DFT results

Formula & Space group & Case & Theory & Remark & Result & expt. \\
\hline
NbRuO$_4$ & Cmmm & - & r²SCAN & - & longest distance from O to its first shell of neighbours 2.031 Å & - \\
titanium(IV) bromide (TiBr$_4$) & C2/c & (001) in-plane biaxial strain of +2.4%, no out-of-plane cell relaxation & r2SCAN+D3(BJ) & - & energy relative to the unstrained cell 1.807 meV/atom; mean in-plane stress, positive in tension 0.514 GPa & - \\
NiPt & R-3m & +1% biaxial strain in the (0001) plane & PBE & doubtful & energy relative to the unstrained cell 3.331 meV/atom & - \\
CSi$_2$ & C2/m & (100) in-plane biaxial strain of -2.4%, no out-of-plane cell relaxation & PBE & - & mean distance to the nearest neighbour 1.793 Å; shortest distance from Si to its first shell of neighbours 1.913 Å; longest distance from Si to its first shell of neighbours 1.916 Å & - \\
Al$_4$P$_3$As & Cm & (001)-plane biaxial strain: +2.4% & PBE & without LO-TO splitting & top optical phonon 407 cm⁻¹ & - \\
AgCoMnO$_4$ & Pnma & - & PBE+U & - & largest spin moment on one atom 2.700 μB & - \\
InTe$_3$ & R3m & - & MS2 & - & density of states within about 0.2 eV of the Fermi level 0.610 states/eV per atom; mean Fermi velocity 5.670 10⁵ m/s & - \\
NaCl-type ytterbium(II) selenide & - & (001) in-plane biaxial strain of +3%, no out-of-plane cell relaxation & PBEsol & doubtful & mean distance to the nearest neighbour 2.897 Å; shortest distance from Yb to its first shell of neighbours 2.897 Å; longest distance from Yb to its first shell of neighbours 2.984 Å & - \\
TiReS4 & - & sheet, -0.75% biaxial strain in its plane & PBEsol & - & mean distance to the nearest neighbour 2.369 Å; height between the outermost atoms 3.096 Å; shortest distance from Ti to its first shell of neighbours 2.374 Å; longest distance from Ti to its first shell of neighbours 2.438 Å & - \\
Hf$_3$ZrS$_8$ & C2/m & (100)-plane biaxial strain: -1.5% & PBE+D3(BJ) & - & longest distance from S to its first shell of neighbours 2.543 Å; strain normal to the (100) plane 0.543 % & - \\
Rb$_2$LiBiCl$_6$ & P4/mmm & - & HSE06@PBE & - & theoretical band gap 2.18 eV & - \\
silicon(IV) sulfide (SiS$_2$) & P4$_2$/mnm & - & PBEsol & - & density 2.977 g/cm³; mean distance to the nearest neighbour 2.234 Å; lattice constant a 5.559 Å; lattice constant c 3.329 Å; mean distance from the S site to its 3 nearest neighbours 2.303 Å & SiS2 (Ibam): density 2020 kg/m³ (298 K) \\
cubic perovskite lead metastannate & - & at a pressure of 5 GPa & PBE & - & bulk modulus 156 GPa & - \\
NaZnP & P4/nmm & - & PBE & - & theoretical band gap 1.13 eV & - \\
V$_3$Fe$_3$C$_4$ & Amm2 & - & PBE & - & energy of formation 0.19 eV per atom & - \\
Rh$_2$Bi & Fm-3m & - & LDA & - & theoretical band gap 0.00 eV & - \\
Pt$_2$GaAl$_2$ & P3m1 & - & PET-OMat-S (machine-learned potential) & - & lowest optical phonon at the zone centre (negative if imaginary) 95.12 cm⁻¹ & - \\
wurtzite SiGe & - & - & PBEsol & - & longitudinal speed of sound in a polycrystal 6.337 km/s; transverse speed of sound in a polycrystal 3.791 km/s; elastic Debye temperature 449.6 K & - \\
Mn$_2$BiCl & P-6m2 & - & r²SCAN & - & net moment 0.00 μB per atom & - \\
Pb$_2$GeSn & P3m1 & - & PBE & - & volume 36.3 Å³ per atom & - \\
SnSiO$_4$ & C2 & (001)-plane biaxial strain: -3% & PBE & - & mean electron mass 0.64 electron masses & - \\
HfSn$_2$SiO$_8$ & C2/m & - & MACE-MPA-0 (machine-learned potential) & - & lowest optical phonon at the zone centre (negative if imaginary) 100.7 cm⁻¹ & - \\
NbMoCo$_4$ & F-43m & under uniaxial strain of +1% in the [111] direction & PW91 & - & density of states within about 0.2 eV of the Fermi level 1.798 states/eV per atom & - \\
lithium oxide chloride (Li$_3$OCl) & Pm-3m & - & PBEsol & - & volume 11.3 Å³ per atom & - \\
V2HfMoSe8 & Cmmm & - & PBEsol & - & density of states within about 0.4 eV of the Fermi level 0.710 states/eV per atom; spin polarisation near the Fermi level 20.76 %; largest spin moment on one atom 1.092 μB & - \\
yttrium monotelluride (YTe) & P-6m2 & (0001)-plane biaxial strain: +1.5% & PBEsol & - & density of states within about 0.2 eV of the Fermi level 1.379 states/eV per atom; mean Fermi velocity 2.634 10⁵ m/s & - \\
Ti$_2$SnSiO$_8$ & Pmmm & at a pressure of 4 GPa & r²SCAN & - & theoretical smallest direct gap 1.749 eV & - \\
NaCl-type strontium monotelluride & - & (001)-plane biaxial strain: +1.6% & r²SCAN & without LO-TO splitting & top optical phonon 122 cm⁻¹ & - \\
GeSiCSn & P3m1 & - & PBE & - & energy of formation 0.42 eV per atom & - \\
Ge$_3$Si$_3$N$_8$ & R-3m & (0001) in-plane biaxial strain of +1.5%, no out-of-plane cell relaxation & PBE & - & mean distance to the nearest neighbour 1.872 Å; shortest distance from N to its first shell of neighbours 1.796 Å; longest distance from N to its first shell of neighbours 2.019 Å & - \\
calcium carbodiimide (CaCN$_2$) & R-3m & (0001)-plane biaxial strain: +0.5% & PBEsol & - & theoretical smallest direct gap 4.311 eV & - \\
Zr$_2$CoRuNi$_2$Si$_4$ & C222 & - & PBE & - & energy of formation -0.80 eV per atom & - \\